DFT results

formula	system	functional	remark	result
interstitial H near the interface of HfO2 on Ge(001)	0.2 Å into the amorphous HfO2 from interface 1, the upper (001) face of Ge against HfO2, bonded to 1 O at charge +1, bonded to 1 O at charge -1	DFT-HSE06	one site in one model; one charge is only metastable; includes a wider rearrangement of the stack; the H stays a proton, with its electrons on the stack's own atoms; not converged with the cell's size; this method missed its lab check	thermodynamic charge-state transition energy (+1/0) from the top of the germanium valence band 0.97 eV; trap depth below the Ge conduction band, +1/0 transition -0.30 eV; (+1/0) charge transition level above the a-HfO₂ VBM 2.86 eV; separation between the amorphous HfO₂ conduction-band edge and the +1/0 trap level, E_C − E_t 2.70 eV; thermodynamic charge-state transition energy (+1/-1) from the top of the germanium valence band 0.69 eV; trap depth below the Ge conduction band, +1/-1 transition -0.02 eV
interstitial H near the interface of GeO2 on Ge(110)	1.8 Å into the amorphous GeO2 from interface 2, bonded to 1 O at charge +1, bonded to 1 O at charge -1	TASK	one site in one model; a metastable level in HSE06; the H stays a proton, with its electrons on the stack's own atoms; its depth differs with its charge; the same calculation in HSE06 missed its lab check	thermodynamic charge-state transition energy (+1/0) from the top of the germanium valence band 0.62 eV
interstitial H near the Ge(001)/SiO₂ interface	z = 1.0 Å into a-SiO₂ (z = 0 at interface 2), nearest bonded atoms 1 O at q = +1 and 1 O at q = -1	TASK	one site in one model; the H stays a proton, with its electrons on the stack's own atoms; the same calculation in HSE06 missed its lab check	thermodynamic charge-state transition energy (+1/0) from the top of the germanium valence band 0.13 eV
interstitial O near the Ge(001)/Al₂O₃ interface	1.5 Å into the Ge from interface 2, the lower (001) face of Ge against Al2O3, bonded to 2 Ge at charge 0, bonded to 1 Al + 2 Ge at charge -2	HISS	one site in one model; a metastable level in HSE06; not converged with the cell's size; the same calculation in HSE06 missed its lab check	thermodynamic charge-state transition energy (-1/-2) from the top of the germanium valence band 0.81 eV